Simulation summary

monoclinic BaTiO3 (space group Pm, No. 6), (001) biaxial strain, ε = +1.5% / PW91 / computed minimum direct energy gap 2.108 eV; vs measured: unstrained BaTiO3 (tetragonal, P4mm): smallest direct gap 3.05 eV (single crystal, 298 K, from k^2 extrapolation, optical absorption edge)